According to HSE06, Ba3YZr2O9 (barium yttrium zirconium oxide) (space group P-3m1, #164) has a calculated band gap E_g of 0.00 eV. According to r2SCAN, B6Ba2CdO12 (space group R-3, #148) has a single-crystal elastic constant C11 of 165 GPa, a single-crystal elastic constant C12 of 56.4 GPa, a single-crystal elastic constant C13 of 33.5 GPa, a single-crystal elastic constant C33 of 62.7 GPa, a single-crystal elastic constant C44 of 12.0 GPa and a single-crystal elastic constant C14 of -7.6 GPa. According to r2SCAN+rVV10, CsIn3Cl8 (cesium indium chloride) (space group P-3m1, #164) has an avg. Bader charge (Cs) of 0.89 e, an avg. Bader charge (In) of 1.41 e and an avg. Bader charge (Cl) of -0.64 e. According to r2SCAN, the Sr-Ni-Rh compound Sr3Ni2Rh7 (space group R-3m, #166) has a bulk elastic modulus of 127 GPa.